DFT results

RhGe4 in P3_121, r2SCAN-relaxed structure; r2SCAN+SOC; mean Fermi velocity 3.62 ×10⁵ m/s
rocksalt-structured GaN with 16.7% of its cation sites taken by Ca and 16.7% by Hf, stress-free, Ga32Ca8Hf8N48 SQS supercell, one configuration; HSE06 on r2SCAN+rVV10 geometries (remark: this method missed its lab check); theoretical band gap (counting any defect levels) 2.66 eV
single Ru adatom on the Mo(110) surface whose outermost layer is one-quarter Ga; transition-state theory on PBEsol with r2SCAN+rVV10's prefactor (remark: not checked against measurements; the added element's arrangement is assumed; the prefactor is assumed, and may be tenfold off); rate per path of exchange with a surface atom (25 °C) 0.024 s⁻¹; rate per path of exchange with a surface atom (100 °C) 14 s⁻¹; rate per path of exchange with a surface atom (250 °C) 21000 s⁻¹; rate per path of exchange with a surface atom (400 °C) 1.2e+06 s⁻¹
gas-phase reaction V(NtBu)(NMe2)3 → V(NtBu)(NMe2)2 + NMe2; a collision-limit estimate on r2SCAN-D4//PBE0-D3(BJ) (remark: not checked against measurements); log10 of an upper bound on the high-pressure rate constant in s⁻¹ (200 °C) -11.0; log10 of an upper bound on the high-pressure rate constant in s⁻¹ (300 °C) -5.5; log10 of an upper bound on the high-pressure rate constant in s⁻¹ (400 °C) -1.7
Al in place of one Ir atom in the top plane of the Ir(111) surface; rev-vdW-DF2; height of Al above the clean surface's top atoms 0.11 Å; displacement of Al from the lattice site 0.11 Å; distance from Al to the nearest Ir 2.75 Å; Bader charge of Al 1.79 e; largest displacement of a host atom 0.03 Å
AlN(0001) with Al on-top site coverages θ(OH) = 0.75 and θ(H2O) = 0.25, band of the scissor of OH2 bonded to Al (the lower in wavenumber of 2 such; 2 modes per cell), supercell cross-section 1.0 nm²; GGA-PBEsol (remark: the slab has an unscreened polarization field); harmonic wavenumber (intensity-weighted mean) 1456 cm-1
anatase-phase TiO2 with 2 Gd substituted for Ti and 1 O atom removed in a cell of 8 formula units, most stable of the configurations tested, unstressed, P1 space group, axes in the ideal anatase setting with a ≤ b; LDA (remark: not checked against measurements; the anatase cell is probably only metastable; the anatase cell is partly reconstructed; an anion lies between two sites, so this means little; includes local shifts around the defects); mean polar displacement of Ti along a 0.074 Å; mean polar displacement of Ti along b 0.086 Å; mean polar displacement of Ti along c 0.048 Å; ionic polarization from formal charges 17.8 μC/cm²
O vacancy with 2 of its neighboring O swapped for 2 N, near the a-HfO2/a-In3GaZn2O8 interface, in the amorphous HfO2, 0.1 Å away from interface 1; HISS (remark: one site in one model; a lower structure may be missing; the defect moves or rebonds away from this site; an unsure charge correction; not checked against measurements); passivation reaction energy (negative if exothermic) exchanging atoms with N2 molecules and O2 molecules (Fermi level at mid-gap of amorphous In3GaZn2O8) 7.24 eV
c-Si, boron interstitial, net magnetization 0 μB (q = +1), 1 μB (q = 0); DD-r2SCAN (remark: one charge is never the lowest (negative U); such values missed their lab check); relaxation energy (charge +1, from the geometry of charge 0) 0.69 eV; Huang Rhys factor (charge +1, from the geometry of charge 0) 24; effective phonon energy (charge +1, along the +1/0 configuration coordinate) 29 meV; effective phonon energy (charge 0, along the +1/0 configuration coordinate) 22 meV; emission width at 0 K (hole capture at charge 0) 0.16 eV
bond-breaking step that turns adsorbed TiH(NH2)Cl into adsorbed Ti(NH2)Cl plus hydrogen adatom on N/Ti-terminated TiN(100); harmonic transition-state theory on rev-vdW-DF2 (remark: this method missed its lab check on barriers); log10 of the forward rate constant in s⁻¹ (200 °C) 0.6; log10 of the forward rate constant in s⁻¹ (300 °C) 2.8; log10 of the forward rate constant in s⁻¹ (400 °C) 4.4; log10 of the backward rate constant in s⁻¹ (300 °C, per site at unit coverages) 10.1
Al2O3 (amorphous, 7.2 surface OH per nm²), Ge atom (bonded to 4 Cl, and to O of the surface) of intact adsorbed GeCl4, at a coverage of 0.90/nm²; HSE06 ΔSCF on r2SCAN+rVV10 geometries (remark: its lab check passed, but had no case like this; one small patch, and a learned potential made the glass; the surface is metastable, as it has a lower form; a 3p hole stands in for the 3d one; a bond of the surface opens); core-level Ge 3d5/2 binding energy (from the vacuum level of the adsorbate-free surface, calibrated to one measured line) 37.68 eV
amorphous InGaZnO4, O atom (of a hydroxyl; neighbours Ga at 2.02 Å (which has 6 O), In at 2.23 Å (5 O), In at 2.48 Å (5 O); H at 0.981 Å; 0.98 Å from the defect) at interstitial H (charge +1; as a hydroxyl; nearest metals In at 2.3 Å, Ga at 2.4 Å, In at 2.5 Å, Ga at 2.6 Å and Ga at 2.9 Å); r2SCAN ΔSCF (remark: a learned potential made the glass; without the cell's charged background, about 0.2 eV higher per unit of positive charge); core-level O 1s binding-energy shift (relative to its element's mean in the defect-free film) 1.30 eV
zinc blende AlAs, tin substitutional on arsenic, charge state -1, free-carrier scattering neglected; PBEsol (partly with r2SCAN force constants) + T-matrix and Boltzmann transport (remark: the same calculation in r2SCAN missed its lab check on dopants that give free carriers; the defect's scattering is probably a little low); threshold defect concentration (lowering the lattice thermal conductivity at 300 K by 10%) 6.5e+18 cm⁻³; threshold defect concentration (lowering the lattice thermal conductivity at 300 K by 50%) 1.1e+20 cm⁻³
zinc blende InP, oxygen substitutional on phosphorus, 1E20 defects/cc, defect charge +1, free-carrier scattering off; HSE06 (partly with r2SCAN force constants) + T-matrix and Boltzmann transport (remark: the same calculation in r2SCAN missed its lab check on dopants that give free carriers; the change in the bonds probably reaches beyond the atoms calculated); mean phonon-defect scattering rate from the mass change alone (0.5 THz) 0.00076 ns⁻¹; mean phonon-defect scattering rate from the mass change alone (1 THz) 0.014 ns⁻¹; mean phonon-defect scattering rate from the mass change alone (1.5 THz) 0.11 ns⁻¹; mean phonon-defect scattering rate from the mass change alone (2 THz) 0.60 ns⁻¹; mean phonon-defect scattering rate from the mass change alone (3 THz) 0.54 ns⁻¹
bcc Mo(110) / 15 atomic planes of O-terminated monoclinic MoO2(010) / bcc Mo(110) junction, layers given from bottom to top, coincidence supercell of 12:3:12 surface cells, strain ≤ 2.8%, close-packed directions rotated by 12° then 12° from one crystal to the next; PBEsol + Landauer transport (remark: the same calculation in r2SCAN missed its lab check on sharp joins of pure metals; an idealized interface; a layer is distorted or partly rebuilt; its magnetic state is unsure); specific resistance of one spin channel alone (spin up) 8.88 fΩ m²; specific resistance of one spin channel alone (spin down) 8.88 fΩ m²
gas-phase reaction SbH2(iPr) → SbH2 + iPr; ωB97M(2)//PBE0-D3(BJ); bond dissociation enthalpy at 298 K 220.6 kJ/mol
Ru(cyclo[C(CHCH3)CHCHCHCHCH])(chd)* → Ru(chd)* + cyclo[C(CHCH3)CHCHCHCHCH]* on Ru(0001), chd: 1,3-cyclohexadiene; r2SCAN+rVV10//rev-vdW-DF2 (remark: this method puts whole depositions too far uphill); reaction energy (each species adsorbed separately) -0.41 eV
formation of the NO⁺/I⁻ ion pair in electron collisions with free NOI molecules; CCSD(T)//ωB97X-D3(BJ) (remark: not checked against measurements); thermochemical threshold energy at 0 K 6.87 eV
silanol-terminated SiO2 (α-cristobalite, (101) face) with 4.9 single ≡Si–OH sites per nm², Hf atom (in C4H13HfN2O; bonded to 2 N and O, and to 2 O of the surface) of the adsorbed product of the step O-Hf(C5H5)(NMe2)2* + H2O → O-Hf(NMe2)2(OH)* + CpH (earlier: HfCp(NMe2)3 binds at O-H and loses NMe2 as HNMe2), at a coverage of 0.61/nm²; r2SCAN+rVV10 (remark: the product may have lower forms); shortest bond length Hf-N 2.01 Å; longest bond length Hf-N 2.10 Å; bond length Hf-O 2.05 Å; shortest bond length Hf-O (to the surface) 1.95 Å; longest bond length Hf-O (to the surface) 2.39 Å; height above the adsorbate-free surface's top heavy atom 1.2 Å
ZrIn2 in I41/amd, r2SCAN structure; r²SCAN; ballistic conductance per area (across the (001) plane) 0.264 ×10¹⁵ S/m²; ballistic conductance per area (across the (100) plane) 0.336 ×10¹⁵ S/m²; ballistic conductance per area (across the (110) plane) 0.337 ×10¹⁵ S/m²; ballistic conductance per area (across the (101) plane) 0.333 ×10¹⁵ S/m²; ballistic conductance per area (across the (111) plane) 0.336 ×10¹⁵ S/m²
rock-salt SnAs in Fm-3m, r2SCAN structure; LAK + Boltzmann transport with a constant relaxation time (remark: the same calculation in r2SCAN missed its lab check on Hall coefficients for a constant mean free path); ordinary weak-field Hall coefficient at 295 K (negative if electron-like) -2.02 ×10⁻¹⁰ m³/C
transition state of the gas-phase ligand exchange NiCp2 + AlCl3 → NiCpCl + AlCpCl2, triplet channel, reaction step 1 of 2; ωB97X-D3(BJ); Al-C distance (bond that the reaction forms) 2.12 Å; Al-C Mayer bond order (bond that the reaction forms) 0.68
LaF3(0001) slab, reaction LaH2* + F* → La vacancy + LaH2F(g) at a top La atom (originally bonded to 9 F), 1.33 nm^2 surface supercell; RPBE//r2SCAN+rVV10 (remark: not checked against measurements); desorption energy of the etch product 3.90 eV
gas-phase dissociative ionization e⁻ + GaF3(PMe3) → GaF2(PMe3) + F⁺ + 2 e⁻; r2SCAN-D4//ωB97X-D3(BJ) (remark: not checked against measurements); thermochemical threshold energy at 0 K 23.07 eV
the reaction Ta(NH3)* → Ta* + NH3* on N-terminated ε-TaN(10-11); r2SCAN+rVV10//rev-vdW-DF2 (remark: this method puts whole depositions too far uphill); reaction energy (each species adsorbed separately) -0.01 eV
gas-phase ligand-exchange reaction In(CH3)3 + Al(CH3)2Cl → In(CH3)2Cl + Al(CH3)3; ωB97X-D3(BJ); In-C distance (reacting bond in the first reactant) 2.15 Å; In-C Mayer bond order (reacting bond in the first reactant) 1.03; Hirshfeld charge on the In in the first reactant 0.60 e; Al-Cl distance (reacting bond in the second reactant) 2.11 Å; Al-Cl Mayer bond order (reacting bond in the second reactant) 1.14; Hirshfeld charge on the Al in the second reactant 0.58 e
Lu2Au2In in P4/mbm, r2SCAN structure; PBEsol + Boltzmann transport with a constant mean free path (remark: the same calculation in r2SCAN missed its lab check; so anisotropic that a polycrystal's value can lie far from the mean); ordinary weak-field Hall coefficient at 295 K (negative if electron-like) (field along a) 2.71 ×10⁻¹⁰ m³/C; ordinary weak-field Hall coefficient at 295 K (negative if electron-like) (field along c) -1.79 ×10⁻¹⁰ m³/C; ordinary weak-field Hall coefficient at 295 K (negative if electron-like) (averaged over directions) 1.21 ×10⁻¹⁰ m³/C
a-Al2SiO5, reaction Si-O + H2O → Si-OH + H-O of one molecule with one Si-O bond, at one 1.66 Å bond picked as typical, with the attacked Si bonded to 4 O, and the leaving O to 1 Si and 2 Al at angles of 106° and 116° to the bond, at the transition state; r2SCAN+rVV10 (remark: a learned potential made the glass; other bonds change too; the highest of 2 saddles; the attacked bond doesn't fully break; a higher saddle may lie on the way); distance from the attacked Si to the leaving O 1.65 Å; distance from the attacked Si to the molecule's O 2.54 Å; distance from the molecule's O to the transferred H 2.15 Å; distance from the leaving O to the transferred H 0.99 Å
a-HfO2 with an OH site density of 6.7 sites/nm², reaction O-[C6H11]* + MoCl5 → O-MoCl4* + [C6H11]Cl at a full inhibitor layer of 3-hexyne (bound by hexyne + H* → C6H11*; 2.5 per nm²), 10 Pa gas pressure, 1.19 nm² cell; transition-state theory on optB88-vdW//r2SCAN+rVV10 (remark: not checked against measurements; an unconfirmed saddle; one patch of a glass that a learned potential made; the adsorbed precursor is ionized, so this holds only at about one per cell; the separated products may be too high; with estimated vibrations); log10 of the net rate per site in s⁻¹, ignoring competing reactions (250 °C) -4.3; log10 of the net rate per site in s⁻¹, ignoring competing reactions (400 °C) -3.5; log10 of the net rate per site in s⁻¹, ignoring competing reactions (550 °C) -3.0
gas-phase reaction CHCCHCCCHCHO → CHCCHCCCH + HCO; a collision-limit estimate on ωB97M-V//PBE0-D3(BJ) with Lindemann falloff (remark: not checked against measurements); log10 of an upper bound on the rate constant in s⁻¹ (300 °C, in 100 Pa of N2) -10.3
one Ti atom on free-standing graphene with a divacancy rebuilt as three pentagons and three heptagons; rev-vdW-DF2 on r2SCAN+rVV10 geometries (remark: not checked against measurements; assumes that the spin changes freely); barrier to pass through the sheet from where it lands 3.65 eV
gaseous HfF3(NMe2), name: (dimethylamido)trifluorohafnium; binary-encounter-Bethe (BEB) theory on Hartree-Fock orbitals with an ωB97M-V threshold (remark: not checked against measurements; Hartree-Fock's electronic state may differ from DFT's); total electron-impact ionization cross section at 10 eV 0.130 Å²; total electron-impact ionization cross section at 12 eV 0.425 Å²; total electron-impact ionization cross section at 15 eV 0.935 Å²; total electron-impact ionization cross section at 20 eV 2.89 Å²; total electron-impact ionization cross section at 30 eV 7.04 Å²; total electron-impact ionization cross section at 50 eV 11.1 Å²